Simulation summary

When electrons as charge carriers in Sr₂OTe [P4/nmm] is calculated with r²SCAN + spin-orbit coupling, the Seebeck coefficient α for a doping density of 1e+18/cm³ at 900 K is -529 μV/K, the Seebeck coefficient α for a doping density of 1e+19/cm³ at 900 K is -333 μV/K and the Seebeck coefficient α for a doping density of 1e+20/cm³ at 900 K is -151 μV/K.
We ran HSE06 + spin-orbit coupling on p-type transport in Al₂TeO₆ [P4₂/mnm] and found that its Seebeck coefficient α for a doping density of 1e+18/cm³ at 900 K is 677 μV/K, its Seebeck coefficient α for a doping density of 1e+19/cm³ at 900 K is 479 μV/K, its Seebeck coefficient α for a doping density of 1e+20/cm³ at 900 K is 284 μV/K and its Seebeck coefficient α for a doping density of 1e+21/cm³ at 900 K is 115 μV/K.
We ran HSE06 + spin-orbit coupling on electrons as charge carriers in TaBaSbO₆ [P3̄1c] and found that its Seebeck coefficient α for a doping density of 1e+18/cm³ at 900 K is -659 μV/K, its Seebeck coefficient α for a doping density of 1e+19/cm³ at 900 K is -461 μV/K, its Seebeck coefficient α for a doping density of 1e+20/cm³ at 900 K is -263 μV/K and its Seebeck coefficient α for a doping density of 1e+21/cm³ at 900 K is -77 μV/K.
When electrons in KLi3PbO4 [P-1] is calculated with r²SCAN + spin-orbit coupling, the Seebeck coefficient α for a doping density of 1e+18/cm³ at 900 K is -560 μV/K, the Seebeck coefficient α for a doping density of 1e+19/cm³ at 900 K is -363 μV/K, the Seebeck coefficient α for a doping density of 1e+20/cm³ at 900 K is -179 μV/K and the Seebeck coefficient α for a doping density of 1e+21/cm³ at 900 K is -52 μV/K.
We ran r²SCAN + spin-orbit coupling on p-type transport in rock-salt terbium nitride (remark: The undoped crystal's own electrons and holes change the coefficient by 10 μV/K or more up to 10¹⁹ per cm³ at 600 K and up to 10²⁰ at 900 K, and the second set's often at heavier doping and lower temperature too. Those values, of which some even have their sign reversed, hang on the gap, and on giving electrons and holes the same relaxation time. r2SCAN usually makes a gap too narrow. In the DFT code and without spin-orbit coupling, HSE06 gives these bands a gap of 0.79 eV) and found that its Seebeck coefficient α for a doping density of 1e+18/cm³ at 900 K is -108 μV/K, its Seebeck coefficient α for a doping density of 1e+19/cm³ at 900 K is -1 μV/K, its Seebeck coefficient α for a doping density of 1e+20/cm³ at 900 K is 282 μV/K and its Seebeck coefficient α for a doping density of 1e+21/cm³ at 900 K is 167 μV/K.
We ran r²SCAN + spin-orbit coupling on electrons in Pb4Zr3TiO12 [I4mm] and found that its Seebeck coefficient α for a doping density of 1e+18/cm³ at 900 K is -512 μV/K, its Seebeck coefficient α for a doping density of 1e+19/cm³ at 900 K is -316 μV/K, its Seebeck coefficient α for a doping density of 1e+20/cm³ at 900 K is -141 μV/K and its Seebeck coefficient α for a doping density of 1e+21/cm³ at 900 K is -56 μV/K.
We ran r²SCAN + spin-orbit coupling on holes in SiTeS [P21/c] and found that its Seebeck coefficient α for a doping density of 1e+18/cm³ at 900 K is 803 μV/K, its Seebeck coefficient α for a doping density of 1e+19/cm³ at 900 K is 604 μV/K, its Seebeck coefficient α for a doping density of 1e+20/cm³ at 900 K is 406 μV/K and its Seebeck coefficient α for a doping density of 1e+21/cm³ at 900 K is 210 μV/K.
We ran HSE06 + spin-orbit coupling on electrons as charge carriers in Sn₄TeSe₂S [P2/m] and found that its Seebeck coefficient α for a doping density of 1e+18/cm³ at 900 K is -1 μV/K, its Seebeck coefficient α for a doping density of 1e+19/cm³ at 900 K is -10 μV/K, its Seebeck coefficient α for a doping density of 1e+20/cm³ at 900 K is -65 μV/K and its Seebeck coefficient α for a doping density of 1e+21/cm³ at 900 K is -79 μV/K.
We ran HSE06 + spin-orbit coupling on electrons as charge carriers in SnSe₃ [P2₁/m] and found that its Seebeck coefficient α for a doping density of 1e+18/cm³ at 900 K is 21 μV/K, its Seebeck coefficient α for a doping density of 1e+19/cm³ at 900 K is 20 μV/K, its Seebeck coefficient α for a doping density of 1e+20/cm³ at 900 K is 13 μV/K and its Seebeck coefficient α for a doping density of 1e+21/cm³ at 900 K is -50 μV/K.
We ran r²SCAN + spin-orbit coupling on electrons as charge carriers in GaMg₂AgSe₄ [I4̄2m] and found that its Seebeck coefficient α for a doping density of 1e+18/cm³ at 900 K is -421 μV/K, its Seebeck coefficient α for a doping density of 1e+19/cm³ at 900 K is -230 μV/K and its Seebeck coefficient α for a doping density of 1e+20/cm³ at 900 K is -86 μV/K.
We ran HSE06 + spin-orbit coupling on p-type transport in Nb₁₃CuO₃₃ [C2/m] (remark: The holes are so heavy that they may hop rather than move in bands, which the calculation assumes) and found that its Seebeck coefficient α for a doping density of 1e+18/cm³ at 900 K is 669 μV/K, its Seebeck coefficient α for a doping density of 1e+19/cm³ at 900 K is 471 μV/K, its Seebeck coefficient α for a doping density of 1e+20/cm³ at 900 K is 270 μV/K and its Seebeck coefficient α for a doping density of 1e+21/cm³ at 900 K is 45 μV/K.
When holes in BaLaAgTe2S [Cmcm] is calculated with HSE06 + spin-orbit coupling, the Seebeck coefficient α for a doping density of 1e+18/cm³ at 900 K is 647 μV/K, the Seebeck coefficient α for a doping density of 1e+19/cm³ at 900 K is 449 μV/K, the Seebeck coefficient α for a doping density of 1e+20/cm³ at 900 K is 256 μV/K and the Seebeck coefficient α for a doping density of 1e+21/cm³ at 900 K is 101 μV/K.